Calculated properties

formula, symmetry, system, theory, magnetic moment [μB per atom]
Fe2CoNi3, P-3m1, "(11-20) surface, 7.4 Å film", PBEsol, 1.51